Calculated properties

O vacancy with added S near the amorphous HfO2/amorphous SiO2 interface (1.2 Å into the a-HfO2 from interface 1) was studied in DFT-HSE06 (remark: one site in one model; a metastable level; the defect moves or rebonds away from this site; includes a wider rearrangement of the stack; this method missed its lab check), where its transition level above valence band of amorphous HfO2 (+4/+3) equals 3.16 eV.